DFT results

When rhombohedral BiCd₂AcO₆ [R3, rhombohedral] (R3 ordered phase, 50% dissimilar pairs) is calculated with r2SCAN, the E − E(R3 order, 71% unlike pairs) is -10.80 meV/atom.